{"compound": "ordered CdSe₀.₅S₀.₅", "space_group": "P3m1", "method": "AMSET without the carriers' screening of phonons (r2SCAN's bands fitted to HSE06's, with spin-orbit coupling)", "POP share of the total electron scattering rate at 300 K (pure crystal) [%]": 93, "AMSET peak σS² along the most favourable axis divided by σS² along the least favourable axis at equal n-type doping and 300 K": 1.1, "(S²σ)_max along the best-performing axis (n-type, T = 300 K, AMSET) [μW/(cm K²)]": 2.5, "σ (AMSET, ne = 10¹⁹ cm⁻³, T = 300 K) [S/cm]": 256, "electron mobility at n = 10¹⁹ cm⁻³ and 300 K (AMSET) [cm2/V·s]": 160}
{"compound": "lithium aluminum telluride", "space_group": "I4̄2d", "method": "AMSET without the carriers' screening of phonons (r2SCAN's bands fitted to HSE06's, with spin-orbit coupling)", "POP share of the total electron scattering rate at 300 K (pure crystal) [%]": 95, "AMSET peak σS² along the most favourable axis divided by σS² along the least favourable axis at equal n-type doping and 300 K": 1.4, "(S²σ)_max along the best-performing axis (n-type, T = 300 K, AMSET) [μW/(cm K²)]": 11.3, "σ (AMSET, ne = 10¹⁹ cm⁻³, T = 300 K) [S/cm]": 100, "electron mobility at n = 10¹⁹ cm⁻³ and 300 K (AMSET) [cm2/V·s]": 62}